DFT results

Formula & System & Functional & Remark & Result \\
\hline
bare monoclinic-phase HfO2 (-111) substrate & O atom (in C11H10Co2O5; bonded to C, and to Hf of the surface; one of 2 alike) of the adsorbed product of the step CCTBA → CO* + C11H10Co2O5* (CCTBA dissociates at its Co-C bond), surface coverage 0.76 nm⁻² & PBEsol ΔSCF on r2SCAN+rVV10 geometries & its lab check passed, but had no case like this; the product may have lower forms; less sure, as electrons probably drifted into a level that the hole pulls down & core-level O 1s binding energy (from the vacuum level of the adsorbate-free surface, calibrated to one measured line) 539.01 eV; core-level O 1s binding-energy shift (relative to the substrate's own line) 3.35 eV \\
a-In-Zn-O (cation ratio In:Zn = 1:1) & Zn atom (bonded to 4 O; 3.09 Å from the defect) at an O vacancy holding one H (charge -1; as H on metal; the missing O was bonded to 1 In and 2 Zn; nearest metals Zn at 1.7 Å, In at 1.9 Å, Zn at 2.0 Å, Zn at 3.1 Å and Zn at 3.4 Å) & LAK on r2SCAN geometries & such values missed their lab check; a learned potential made the glass; it may ionize in a larger cell; metals trap two of the electrons, and in HSE06 such forms are almost never as stable as charge +1 & quadrupole coupling C_Q of ⁶⁷Zn -29.9 MHz \\